First-principles data

## P42/nmc-phase HfO$_{2}$ whose cation sites are 12.5% Sc and whose O sites are 3.12% vacant, the vacancies compensating the dopant, epitaxially strained to the (001) plane of the polar phase at -2% biaxial strain, in its own lowest-energy orientation, single Hf$_{28}$Sc$_{4}$O$_{62}$ SQS
DFT-LDA results
remark: the same calculation in r2SCAN+rVV10 missed its lab check
mean static permittivity (at fixed strain): 30.8
static permittivity normal to the film (at fixed strain, with its fourfold axis along the film's normal): 21.5
lowest principal static permittivity (at fixed strain): 21.5
middle principal static permittivity (at fixed strain): 32.7
highest principal static permittivity (at fixed strain): 38.1

## anatase TiO$_{2}$:Hf (1 Hf_Ti per 8 f.u.), (001) film at +2% biaxial strain, space group P2, the ideal anatase cell's axes a ≤ b, single domain at 0 K and fixed strain
GGA-PBEsol results
remark: the same calculation in r2SCAN+rVV10 missed its lab check; the cell is polar, so this may be a frozen ferroelectric's response
mean static permittivity: 75.6
static permittivity normal to the film: 34.5
static permittivity along a: 96.1
static permittivity along b: 96.1
static permittivity along c: 34.6

## (Ga, Ta) co-doped SrTiO$_{3}$ perovskite (1 Ga and 1 Ta on Ti sites per 8 f.u.), lowest arrangement found, stress-free, space group R-3, pseudocubic axes a ≤ b ≤ c, single domain at 0 K and fixed strain
DFT-LDA results
remark: the same calculation in r2SCAN+rVV10 missed its lab check; a very soft mode makes the permittivity uncertain along one axis; functionals disagree over twofold along one direction; functionals disagree on whether it's polar; omits the quantum motion that keeps real SrTiO3 non-polar
mean static permittivity: 550
static permittivity along a: 550
static permittivity along b: 550
static permittivity along c: 550

## Hf$_{0.5}$Zr$_{0.5}$O$_{2}$ (polar orthorhombic Pca2₁) doped with Cd on 3.12% of the cation sublattice and charge-balanced by vacancies on 1.56% of O sites, zero pressure, one Zr$_{16}$Hf$_{15}$CdO$_{63}$ SQS
HSE results
mean static permittivity (at fixed strain): 22.7
static permittivity along the long axis a (at fixed strain): 19.8
static permittivity along b (at fixed strain): 24.0
static permittivity along the polar axis c (at fixed strain): 24.2

## monoclinic (P21/c) ZrO2 with Al on 12.5% of the cation sites and compensating vacancies on 3.12% of the O sites, with the dopants filling adjacent cation planes in turn, normal to the polar phase's a axis, stress-free, Zr28Al4O62 cell
HSE results
mean static permittivity (at fixed strain): 18.8
lowest principal static permittivity (at fixed strain): 15.5
middle principal static permittivity (at fixed strain): 19.8
highest principal static permittivity (at fixed strain): 21.1

## tetragonal (P42/nmc) ZrO2 with La on 6.25% of the cation sites and compensating vacancies on 1.56% of the O sites, clamped to the polar phase's (111) plane at -2% biaxial strain, in its own lowest orientation, one quasi-random Zr30La2O63 cell
GGA-PBEsol results
remark: the same calculation in r2SCAN+rVV10 missed its lab check; functionals disagree widely
mean static permittivity (at fixed strain): 119.4
static permittivity normal to the film (at fixed strain, with its fourfold axis at about 55° to the film's normal): 209.6
lowest principal static permittivity (at fixed strain): 24.0
middle principal static permittivity (at fixed strain): 47.2
highest principal static permittivity (at fixed strain): 286.9

## rutile-type TiO$_{2}$ with 1 Mg on the Ti sublattice and 2 F on the O sublattice per 16-formula-unit cell, lowest arrangement found, stress-free, space group C2/m, the ideal rutile cell's axes a ≤ b, single domain at 0 K and fixed strain
r2SCAN+rVV10 with PBEsol's Born charges and ε∞ results
remark: this method missed its lab check; functionals disagree over twofold along one direction; functionals disagree on whether it's polar; the soft mode is very sensitive to the pseudopotentials; undoped rutile TiO2 comes out much too soft
mean static permittivity: 318
static permittivity along a: 213
static permittivity along b: 213
static permittivity along c: 530

## monoclinic (P21/c) Hf0.5Zr0.5O2 with Sr on 9.38% of the cation sites and compensating vacancies on 4.69% of the O sites, stress-free, one quasi-random Zr15Hf14Sr3O61 cell
r²SCAN results
mean static permittivity (at fixed strain): 19.6
lowest principal static permittivity (at fixed strain): 16.9
middle principal static permittivity (at fixed strain): 20.0
highest principal static permittivity (at fixed strain): 22.0

## magnesium and tantalum co-doped ZrO$_{2}$, monoclinic P21/c polymorph, 3.12% and 6.25% of cation sites respectively, zero pressure, one Zr$_{29}$Ta$_{2}$MgO$_{64}$ SQS
r²SCAN results
mean static permittivity (at fixed strain): 20.5
lowest principal static permittivity (at fixed strain): 16.8
middle principal static permittivity (at fixed strain): 21.5
highest principal static permittivity (at fixed strain): 23.2

## Ce-doped monoclinic Hf$_{0.5}$Zr$_{0.5}$O$_{2}$ (P21/c) with 6.25% of cation sites substituted, epitaxially strained to the (111) plane of the polar phase at 0% biaxial strain, in its own lowest-energy orientation, single Hf$_{15}$Zr$_{15}$Ce$_{2}$O$_{64}$ SQS
r2SCAN+rVV10 results
remark: not checked against measurements; the monoclinic phase is strongly distorted
mean static permittivity (at fixed strain): 34.5
static permittivity normal to the film (at fixed strain, with its long axis at about 55° to the film's normal, its twofold axis at about 55° to the film's normal and the normal within its acute angle): 27.4
mean optical permittivity: 4.85
lowest principal static permittivity (at fixed strain): 17.7
middle principal static permittivity (at fixed strain): 26.1
highest principal static permittivity (at fixed strain): 59.8

## ZrO$_{2}$ (polar orthorhombic Pca2₁) doped with Ba on 6.25% of the cation sublattice and charge-balanced by vacancies on 3.12% of O sites, (001) growth plane, +2% biaxial strain, disorder represented by a single quasi-random Zr$_{30}$Ba$_{2}$O$_{62}$ supercell
DFT-LDA results
remark: not checked against measurements
mean static permittivity (at fixed strain): 28.2
static permittivity normal to the film (at fixed strain): 30.3
mean optical permittivity: 5.41
static permittivity along the long axis a (at fixed strain): 24.8
static permittivity along b (at fixed strain): 29.3
static permittivity along the polar axis c (at fixed strain): 30.3

## P42/nmc-phase HfO$_{2}$ whose cation sites are 3.12% Ba and whose O sites are 1.56% vacant, the vacancies compensating the dopant, epitaxially strained to the (001) plane of the polar phase at 0% biaxial strain, in its own lowest-energy orientation, single Hf$_{31}$BaO$_{63}$ SQS
r²SCAN results
remark: the same calculation in r2SCAN+rVV10 missed its lab check; the tetragonal cell is distorted, and is tetragonal only on average
mean static permittivity (at fixed strain): 31.5
static permittivity normal to the film (at fixed strain, with its fourfold axis in the film's plane): 34.6
lowest principal static permittivity (at fixed strain): 24.6
middle principal static permittivity (at fixed strain): 32.4
highest principal static permittivity (at fixed strain): 37.4